r²SCAN predicts that CsBiF4 in R-3m (remark: doubtful: two programs disagree under PBEsol) has a lowest zone-center optical phonon frequency (negative if imaginary) of -30.93 cm⁻¹. RPBE gives Li$_{6}$ZnO$_{4}$ in P4$_{2}$/nmc, No. 137 a lowest zone-center optical phonon frequency (negative if imaginary) of 125.8 cm⁻¹. MACE-MPA-0+D3(BJ) (machine-learned potential) gives HfGeSi$_{2}$O$_{8}$ in C2, No. 5 a lowest zone-center optical phonon frequency (negative if imaginary) of 60.08 cm⁻¹. DFT-LDA gives HfO2 in P42/nmc a lowest zone-center optical phonon frequency (negative if imaginary) of 109.3 cm⁻¹ and an average high-frequency dielectric constant of 5.170. In experiments on HfO2 (phase not stated), the electronic permittivity is 4 (from refractive index squared). PET-MAD-S 1.6+D3(BJ) (machine-learned potential) gives rhombohedral MoS$_{2}$ a lowest zone-center optical phonon frequency (negative if imaginary) of 261.5 cm⁻¹. GGA-PBE gives In$_{2}$GaAlO$_{6}$ in P$\bar{6}$m2, No. 187 a lowest zone-center optical phonon frequency (negative if imaginary) of 85.35 cm⁻¹, an average high-frequency dielectric constant of 4.286 and a n$_{∞}$ (orientational average) of 2.070. GGA-PBEsol predicts that CdMg$_{4}$S$_{3}$Se$_{2}$ in R3m, No. 160 has a lowest zone-center optical phonon frequency (negative if imaginary) of 32.83 cm⁻¹. PET-OMAD-S (machine-learned potential) predicts that HgZnSSe in R3m has a lowest zone-center optical phonon frequency (negative if imaginary) of 15.25 cm⁻¹. MACE-MPA-0 (machine-learned potential) predicts that Sr$_{2}$YSbO$_{6}$ in I4/m, No. 87 has a lowest zone-center optical phonon frequency (negative if imaginary) of -87.88 cm⁻¹. GFN1-xTB (tight binding) gives rock-salt TiN in Fm-3m (+3.6% shear strain between [110] and [001]) a lowest zone-center optical phonon frequency (negative if imaginary) of 287.4 cm⁻¹. PET-OMAD-S (machine-learned potential) gives AuPS$_{4}$ in I$\bar{4}$, No. 82 (remark: doubtful: it relaxed to a cell whose proportions differ from the given one's by over 8%) a lowest zone-center optical phonon frequency (negative if imaginary) of 83.10 cm⁻¹. MACE-MPA-0 (machine-learned potential) predicts that LaScAl$_{2}$O$_{6}$ in I$\bar{4}$2m, No. 121 has a lowest zone-center optical phonon frequency (negative if imaginary) of -223.8 cm⁻¹.